DFT results

r2SCAN+D3(BJ) predicts that TaSn3S8 (P-3m1) (-1% biaxial strain in the (0001) plane) has an average DOS within approximately ±0.4 eV of the Fermi level of 0.162 states/eV per atom, an energy difference ΔE with respect to the unstrained lattice of 2.527 meV atom⁻¹ and a mean in-plane stress σ_∥ (positive = tensile) of -1.840 GPa.